Task: estimate the r2SCAN+rVV10 result for monoclinic Y2GeO5(110) with a tetragonal HfO2(001) overlayer.
Answer: work of separation 1.48 J/m², shortest distance across 1.83 Å and interface dipole 0.301 eV